[r2SCAN on HSE06 geometries] β-Si3N4 in #176, O_i, charge -1, spin 1/2, about Cs symmetry, nucleus: Si with 4 N at 1.74 Å, 3.06 Å from the atom with the most spin (remark: this charge is never the stable one; the isotropic part lacks core polarization): isotropic ²⁹Si hyperfine coupling a = -0.97 MHz, axial ²⁹Si hyperfine coupling b (A∥ = a + 2b) = -0.54 MHz
[DD-PBE0 on HSE06 geometries] diamond cubic Si in Fd-3m, Sb on Si's site next to interstitial C, charge 0, spin 1/2, about Cs symmetry, nucleus: Si with 3 Si at 2.35 to 2.37 Å and 1 Sb at 2.66 Å, 5.86 Å from the atom with the most spin (remark: the isotropic part lacks core polarization): isotropic ²⁹Si hyperfine coupling a = -86.3 MHz, axial ²⁹Si hyperfine coupling b (A∥ = a + 2b) = -10.2 MHz
[hybrid DFT (HSE06)] 4H-SiC in P63mc, Al on Si's site next to interstitial C, 4H polytype, charge 0, spin 1/2, on the quasi-cubic site of Si, about Cs symmetry, nucleus: Si with 4 C at 1.85 to 1.90 Å, 4.54 Å from the atom with the most spin, mean of 2 alike (remark: rough, as it's sensitive to the k-mesh; the isotropic part lacks core polarization): isotropic ²⁹Si hyperfine coupling a = -12.3 MHz, axial ²⁹Si hyperfine coupling b (A∥ = a + 2b) = -0.89 MHz
[hybrid DFT (HSE06)] quartz (SiO2) in #154, N_O-P_Si pair, charge -1, spin 1/2, about C1 symmetry, nucleus: Si with 4 O at 1.60 to 1.63 Å, 2.98 Å from the atom with the most spin (remark: this charge is never the stable one; the isotropic part lacks core polarization): isotropic ²⁹Si hyperfine coupling a = 12.9 MHz, axial ²⁹Si hyperfine coupling b (A∥ = a + 2b) = 0.53 MHz